First-principles data

We ran PBEsol on Co4 Mo1 Ta5 [P4/mmm] and found that its atomic volume is 14.3 A^3/atom.